Computed values

We ran harmonic transition-state theory on RPBE//rev-vdW-DF2 on CH3CO* dissociation into CH3* and CO* on Ru(10-11) and found that its log10 of the forward rate constant in s⁻¹ (200 °C) is 2.6, its log10 of the forward rate constant in s⁻¹ (300 °C) is 4.5, its log10 of the forward rate constant in s⁻¹ (400 °C) is 5.9 and its log10 of the backward rate constant in s⁻¹ (300 °C, per site at unit coverages) is -1.9.
We ran harmonic transition-state theory on optB88-vdW//rev-vdW-DF2 on the ring-opening step cyclo[C(CH3)(O)CHCHCHCHCH]* -> CH3C(O)CHCHCHCHCH* on the Mo(110) surface (remark: the same calculation in rev-vdW-DF2 missed its lab check on barriers) and found that its log10 of the forward rate constant in s⁻¹ (200 °C) is 8.1, its log10 of the forward rate constant in s⁻¹ (300 °C) is 9.0, its log10 of the forward rate constant in s⁻¹ (400 °C) is 9.6 and its log10 of the backward rate constant in s⁻¹ (300 °C) is 4.4.